{"compound": "Au3 Ca8 Pd2", "space_group": "Cmmm, #65", "method": "r²SCAN", "plasma frequency [eV]": 2.64, "rms Fermi velocity [×10⁵ m/s]": 3.62, "resistivity times mean free path [×10⁻¹⁶ Ω m²]": 29.0, "lowest plasma frequency [eV]": 2.49, "highest plasma frequency [eV]": 2.76, "resistivity times mean free path along best axis [×10⁻¹⁶ Ω m²]": 26.4}
{"compound": "Zr2Co2Zn3", "space_group": "C2/m", "method": "r²SCAN", "plasma frequency [eV]": 3.42, "rms Fermi velocity [×10⁵ m/s]": 3.63, "resistivity times mean free path [×10⁻¹⁶ Ω m²]": 15.8, "lowest plasma frequency [eV]": 2.44, "highest plasma frequency [eV]": 4.04, "resistivity times mean free path along best axis [×10⁻¹⁶ Ω m²]": 11.5}
{"compound": "C2 In2 Nb3 Sc1", "space_group": "P3m1, #156", "method": "r²SCAN", "plasma frequency [eV]": 2.09, "rms Fermi velocity [×10⁵ m/s]": 3.33, "resistivity times mean free path [×10⁻¹⁶ Ω m²]": 41.2, "lowest plasma frequency [eV]": 0.95, "highest plasma frequency [eV]": 2.47, "resistivity times mean free path along best axis [×10⁻¹⁶ Ω m²]": 30.1}
{"compound": "C2 Mo1 W1", "space_group": "Pmm2, #25", "method": "r²SCAN", "plasma frequency [eV]": 3.69, "rms Fermi velocity [×10⁵ m/s]": 5.71, "resistivity times mean free path [×10⁻¹⁶ Ω m²]": 21.3, "lowest plasma frequency [eV]": 3.45, "highest plasma frequency [eV]": 3.82, "resistivity times mean free path along best axis [×10⁻¹⁶ Ω m²]": 19.7}
{"compound": "Ca1 In2 La1", "space_group": "P4/mmm, #123", "method": "r²SCAN", "plasma frequency [eV]": 4.07, "rms Fermi velocity [×10⁵ m/s]": 6.04, "resistivity times mean free path [×10⁻¹⁶ Ω m²]": 18.9, "lowest plasma frequency [eV]": 3.73, "highest plasma frequency [eV]": 4.67, "resistivity times mean free path along best axis [×10⁻¹⁶ Ω m²]": 14.4}
{"compound": "MoNi4Ru", "space_group": "C2/m", "method": "r²SCAN", "plasma frequency [eV]": 3.71, "rms Fermi velocity [×10⁵ m/s]": 2.47, "resistivity times mean free path [×10⁻¹⁶ Ω m²]": 9.87, "lowest plasma frequency [eV]": 3.43, "highest plasma frequency [eV]": 4.03, "resistivity times mean free path along best axis [×10⁻¹⁶ Ω m²]": 8.49}
{"compound": "Co1 In1 La4 Te1", "space_group": "Cmcm, #63", "method": "r²SCAN", "plasma frequency [eV]": 2.23, "rms Fermi velocity [×10⁵ m/s]": 2.93, "resistivity times mean free path [×10⁻¹⁶ Ω m²]": 31.1, "lowest plasma frequency [eV]": 1.84, "highest plasma frequency [eV]": 2.56, "resistivity times mean free path along best axis [×10⁻¹⁶ Ω m²]": 24.8}
{"compound": "Al1 Ca8 Zn2", "space_group": "Immm, #71", "method": "r²SCAN", "plasma frequency [eV]": 2.87, "rms Fermi velocity [×10⁵ m/s]": 3.83, "resistivity times mean free path [×10⁻¹⁶ Ω m²]": 24.4, "lowest plasma frequency [eV]": 1.72, "highest plasma frequency [eV]": 3.54, "resistivity times mean free path along best axis [×10⁻¹⁶ Ω m²]": 16.4}
{"compound": "Y4V2Zn3C3", "space_group": "C2/c", "method": "r²SCAN", "plasma frequency [eV]": 1.36, "rms Fermi velocity [×10⁵ m/s]": 1.79, "resistivity times mean free path [×10⁻¹⁶ Ω m²]": 50.7, "lowest plasma frequency [eV]": 1.24, "highest plasma frequency [eV]": 1.47, "resistivity times mean free path along best axis [×10⁻¹⁶ Ω m²]": 45.2}
{"compound": "Ca4 Pd1 Pt1", "space_group": "P4/mmm, #123", "method": "r²SCAN", "plasma frequency [eV]": 2.78, "rms Fermi velocity [×10⁵ m/s]": 5.59, "resistivity times mean free path [×10⁻¹⁶ Ω m²]": 36.4, "lowest plasma frequency [eV]": 2.66, "highest plasma frequency [eV]": 2.84, "resistivity times mean free path along best axis [×10⁻¹⁶ Ω m²]": 35.3}
{"compound": "Cu5 In2 Mn1", "space_group": "P4/mmm, #123", "method": "r²SCAN", "plasma frequency [eV]": 5.48, "rms Fermi velocity [×10⁵ m/s]": 8.16, "resistivity times mean free path [×10⁻¹⁶ Ω m²]": 14.2, "lowest plasma frequency [eV]": 3.65, "highest plasma frequency [eV]": 6.19, "resistivity times mean free path along best axis [×10⁻¹⁶ Ω m²]": 11.4}
{"compound": "Fe4 Ge1 Ni15", "space_group": "P4/mmm, #123", "method": "r²SCAN", "plasma frequency [eV]": 4.55, "rms Fermi velocity [×10⁵ m/s]": 3.82, "resistivity times mean free path [×10⁻¹⁶ Ω m²]": 12.7, "lowest plasma frequency [eV]": 3.99, "highest plasma frequency [eV]": 4.80, "resistivity times mean free path along best axis [×10⁻¹⁶ Ω m²]": 11.1}
{"compound": "CaPt2B2C", "space_group": "I4/mmm", "method": "r²SCAN", "plasma frequency [eV]": 3.54, "rms Fermi velocity [×10⁵ m/s]": 6.97, "resistivity times mean free path [×10⁻¹⁶ Ω m²]": 28.5, "lowest plasma frequency [eV]": 3.52, "highest plasma frequency [eV]": 3.55, "resistivity times mean free path along best axis [×10⁻¹⁶ Ω m²]": 27.7}
{"compound": "O2 Sc4 Si3 Y2", "space_group": "I4/mmm, #139", "method": "r²SCAN", "plasma frequency [eV]": 2.07, "rms Fermi velocity [×10⁵ m/s]": 2.58, "resistivity times mean free path [×10⁻¹⁶ Ω m²]": 32.6, "lowest plasma frequency [eV]": 1.24, "highest plasma frequency [eV]": 2.38, "resistivity times mean free path along best axis [×10⁻¹⁶ Ω m²]": 24.8}
{"compound": "Al3 Co1", "space_group": "P63/mmc, #194", "method": "r²SCAN", "plasma frequency [eV]": 3.70, "rms Fermi velocity [×10⁵ m/s]": 6.51, "resistivity times mean free path [×10⁻¹⁶ Ω m²]": 24.5, "lowest plasma frequency [eV]": 3.51, "highest plasma frequency [eV]": 3.79, "resistivity times mean free path along best axis [×10⁻¹⁶ Ω m²]": 24.5}
{"compound": "Al1 B6 Nb2", "space_group": "P6/mmm, #191", "method": "r²SCAN", "plasma frequency [eV]": 5.83, "rms Fermi velocity [×10⁵ m/s]": 7.16, "resistivity times mean free path [×10⁻¹⁶ Ω m²]": 10.8, "lowest plasma frequency [eV]": 5.35, "highest plasma frequency [eV]": 6.05, "resistivity times mean free path along best axis [×10⁻¹⁶ Ω m²]": 10.4}
{"compound": "Au6 Cr1 Pd1", "space_group": "P4/mmm, #123", "method": "r²SCAN", "plasma frequency [eV]": 5.17, "rms Fermi velocity [×10⁵ m/s]": 7.53, "resistivity times mean free path [×10⁻¹⁶ Ω m²]": 15.1, "lowest plasma frequency [eV]": 4.24, "highest plasma frequency [eV]": 5.58, "resistivity times mean free path along best axis [×10⁻¹⁶ Ω m²]": 13.5}
{"compound": "Ge1 Ir3 La2", "space_group": "R-3m, #166", "method": "r²SCAN", "plasma frequency [eV]": 4.43, "rms Fermi velocity [×10⁵ m/s]": 5.01, "resistivity times mean free path [×10⁻¹⁶ Ω m²]": 13.3, "lowest plasma frequency [eV]": 3.94, "highest plasma frequency [eV]": 5.27, "resistivity times mean free path along best axis [×10⁻¹⁶ Ω m²]": 10.0}
{"compound": "Ba2 Sr5", "space_group": "C2/c, #15", "method": "r²SCAN", "plasma frequency [eV]": 1.17, "rms Fermi velocity [×10⁵ m/s]": 2.64, "resistivity times mean free path [×10⁻¹⁶ Ω m²]": 115, "lowest plasma frequency [eV]": 0.89, "highest plasma frequency [eV]": 1.58, "resistivity times mean free path along best axis [×10⁻¹⁶ Ω m²]": 68.8}
{"compound": "BaGa4Ge3", "space_group": "P4/mmm", "method": "r²SCAN", "plasma frequency [eV]": 5.91, "rms Fermi velocity [×10⁵ m/s]": 10.1, "resistivity times mean free path [×10⁻¹⁶ Ω m²]": 15.2, "lowest plasma frequency [eV]": 2.50, "highest plasma frequency [eV]": 7.01, "resistivity times mean free path along best axis [×10⁻¹⁶ Ω m²]": 11.0}
{"compound": "Al2 Ir2 Pd1 Zn1 Zr3", "space_group": "Amm2, #38", "method": "r²SCAN", "plasma frequency [eV]": 3.45, "rms Fermi velocity [×10⁵ m/s]": 4.51, "resistivity times mean free path [×10⁻¹⁶ Ω m²]": 20.2, "lowest plasma frequency [eV]": 2.18, "highest plasma frequency [eV]": 4.99, "resistivity times mean free path along best axis [×10⁻¹⁶ Ω m²]": 10.5}
{"compound": "Au4 Pd5 W1", "space_group": "P4/mmm, #123", "method": "r²SCAN", "plasma frequency [eV]": 5.61, "rms Fermi velocity [×10⁵ m/s]": 6.32, "resistivity times mean free path [×10⁻¹⁶ Ω m²]": 10.5, "lowest plasma frequency [eV]": 3.92, "highest plasma frequency [eV]": 6.29, "resistivity times mean free path along best axis [×10⁻¹⁶ Ω m²]": 8.20}
{"compound": "Ni1 Pd1 Sr1 Zn1", "space_group": "R3m, #160", "method": "r²SCAN", "plasma frequency [eV]": 4.92, "rms Fermi velocity [×10⁵ m/s]": 7.34, "resistivity times mean free path [×10⁻¹⁶ Ω m²]": 15.2, "lowest plasma frequency [eV]": 3.52, "highest plasma frequency [eV]": 5.48, "resistivity times mean free path along best axis [×10⁻¹⁶ Ω m²]": 12.5}
{"compound": "Ba1 Mg3 Sn3", "space_group": "P21/m, #11", "method": "r²SCAN", "plasma frequency [eV]": 1.89, "rms Fermi velocity [×10⁵ m/s]": 4.55, "resistivity times mean free path [×10⁻¹⁶ Ω m²]": 68.4, "lowest plasma frequency [eV]": 0.88, "highest plasma frequency [eV]": 2.30, "resistivity times mean free path along best axis [×10⁻¹⁶ Ω m²]": 49.8}
{"compound": "In2 La6 Y1", "space_group": "C2/m, #12", "method": "r²SCAN", "plasma frequency [eV]": 2.33, "rms Fermi velocity [×10⁵ m/s]": 2.81, "resistivity times mean free path [×10⁻¹⁶ Ω m²]": 27.0, "lowest plasma frequency [eV]": 2.17, "highest plasma frequency [eV]": 2.57, "resistivity times mean free path along best axis [×10⁻¹⁶ Ω m²]": 22.6}
{"compound": "C5 Sc4", "space_group": "Pbam, #55", "method": "r²SCAN", "plasma frequency [eV]": 3.54, "rms Fermi velocity [×10⁵ m/s]": 4.48, "resistivity times mean free path [×10⁻¹⁶ Ω m²]": 19.1, "lowest plasma frequency [eV]": 2.92, "highest plasma frequency [eV]": 4.14, "resistivity times mean free path along best axis [×10⁻¹⁶ Ω m²]": 13.9}
{"compound": "Hf2 Ni2 Ti1", "space_group": "P4/mbm, #127", "method": "r²SCAN", "plasma frequency [eV]": 2.43, "rms Fermi velocity [×10⁵ m/s]": 1.91, "resistivity times mean free path [×10⁻¹⁶ Ω m²]": 17.6, "lowest plasma frequency [eV]": 2.04, "highest plasma frequency [eV]": 3.07, "resistivity times mean free path along best axis [×10⁻¹⁶ Ω m²]": 11.6}
{"compound": "Sr2RhO4", "space_group": "I4/mmm", "method": "r²SCAN", "plasma frequency [eV]": 2.76, "rms Fermi velocity [×10⁵ m/s]": 3.71, "resistivity times mean free path [×10⁻¹⁶ Ω m²]": 24.8, "lowest plasma frequency [eV]": 0.17, "highest plasma frequency [eV]": 3.38, "resistivity times mean free path along best axis [×10⁻¹⁶ Ω m²]": 16.6}
{"compound": "Au1 In1 Te3 Zr1", "space_group": "Cmcm, #63", "method": "r²SCAN+rVV10", "plasma frequency [eV]": 0.89, "rms Fermi velocity [×10⁵ m/s]": 2.74, "resistivity times mean free path [×10⁻¹⁶ Ω m²]": 191, "lowest plasma frequency [eV]": 0.43, "highest plasma frequency [eV]": 1.25, "resistivity times mean free path along best axis [×10⁻¹⁶ Ω m²]": 103}
{"compound": "Ca1 In2 Sb1", "space_group": "P4/mmm, #123", "method": "r²SCAN+rVV10", "plasma frequency [eV]": 6.29, "rms Fermi velocity [×10⁵ m/s]": 10.4, "resistivity times mean free path [×10⁻¹⁶ Ω m²]": 13.7, "lowest plasma frequency [eV]": 6.07, "highest plasma frequency [eV]": 6.71, "resistivity times mean free path along best axis [×10⁻¹⁶ Ω m²]": 11.9}
{"compound": "Al2 B6 Zr1", "space_group": "P6/mmm, #191", "method": "r²SCAN", "plasma frequency [eV]": 5.49, "rms Fermi velocity [×10⁵ m/s]": 8.30, "resistivity times mean free path [×10⁻¹⁶ Ω m²]": 14.3, "lowest plasma frequency [eV]": 4.59, "highest plasma frequency [eV]": 6.95, "resistivity times mean free path along best axis [×10⁻¹⁶ Ω m²]": 9.12}
{"compound": "C1 Nb2 S2", "space_group": "R-3m, #166", "method": "r²SCAN+rVV10", "plasma frequency [eV]": 3.95, "rms Fermi velocity [×10⁵ m/s]": 5.58, "resistivity times mean free path [×10⁻¹⁶ Ω m²]": 19.0, "lowest plasma frequency [eV]": 1.78, "highest plasma frequency [eV]": 4.68, "resistivity times mean free path along best axis [×10⁻¹⁶ Ω m²]": 13.7}